DFT results

Compound; Symmetry; Case; Theory; Result; measured
willemite-II Si3N4; -; -; HSE06; "calculated largest gap near E_F 5.430 eV; calculated energy of the lowest unoccupied state relative to the highest occupied state 5.430 eV"; Si3N4 (amorphous): band gap 5.0 eV (approximate value)
AuAl; P21/m; (010) surface, 8.7 Å film; PET-OMAD-S (machine-learned potential); surface energy σ 1.2 J/m²; -
W2MoReS8; Pmm2; neutral Mo interstitial, 24-atom cell; r2SCAN; density of electronic states g(E) within roughly 0.4 eV on either side of the Fermi level 0.295 states/eV per atom; -
Ba2BiTaO6; C2/m; (010) surface plane, t_film = 6.1 Å; r2SCAN; "mean nearest-neighbour (NN) spacing 2.105 Å; film thickness t from the outermost nuclear positions 4.915 Å; shortest interatomic contact 1.843 Å"; -